compound	symmetry	case	method	calculated Eg [eV]
ordered Ge₀.₂₅Si₀.₇₅C	#156	cell parameters taken from PbSi₃C₄	GW (G0W0 from PBE)	2.7
Cs₆OBr₄	#167	-	LDA	2.2
Cu₂PbGeSe₄	#82	-4.5% biaxial strain parallel to (001)	LDA	0.0
PtNi₅	#65	+1% [001] uniaxial strain	PBE	0.0